First-principles data

Formula & Symmetry & Functional & Result \\
\hline
Ta$_6$O$_{13}$ & C2/m, No. 12 & r2SCAN & states at Fermi level with spin-orbit coupling 0.29 per eV per atom; cohesive energy with spin-orbit coupling 7.18 eV/atom \\
ordered Ga$_{0.875}$Al$_{0.125}$Sb & F$\bar{4}$3m, No. 216 & r2SCAN+rVV10 & nearest neighbours (Ga–Sb) 2.64 Å; nearest neighbours (Al–Sb) 2.65 Å \\
La3PtO7 & Cmcm & r2SCAN & magnetisation 0.073 T; spin polarisation at Fermi level -98 % \\
Ag5OF5 & C2/m & r2SCAN & nearest neighbours (Ag–O) 2.20 Å; nearest neighbours (Ag–F) 2.26 Å \\
La$_5$Ag$_2$C$_2$ & Pbam, No. 55 & r2SCAN & states at the Fermi level 0.77 per eV per atom \\
SrCa$_{12}$Zn$_6$ & Im$\bar{3}$, No. 204 & r2SCAN & field gradient Vzz (Sr) 0.00 ×10²¹ V/m²; field gradient Vzz (Ca) -1.45 ×10²¹ V/m²; field gradient's asymmetry (Ca) 0.79; quadrupole coupling size (Ca) 1.43 MHz; highest NQR line (Ca) 0.287 MHz; field gradient Vzz (Zn) 1.12 ×10²¹ V/m² \\
Sc6Bi3Sb2Te & C2/m & r2SCAN+rVV10 & interband ε2 (0.5 eV) 4.3; interband ε2 (0.75 eV) 8.8; interband ε2 (1 eV) 12; interband ε2 (1.25 eV) 12; interband ε2 (1.5 eV) 13; interband ε2 (2 eV) 14 \\
La$_2$Pd$_4$CuGe$_3$ & P$\bar{4}$m2, No. 115 & r2SCAN & plasma frequency 4.21 eV; rms Fermi velocity 4.97 ×10⁵ m/s; resistivity times mean free path 14.9 ×10⁻¹⁶ Ω m²; lowest plasma frequency 3.46 eV; highest plasma frequency 4.53 eV; resistivity times mean free path along best axis 13.0 ×10⁻¹⁶ Ω m² \\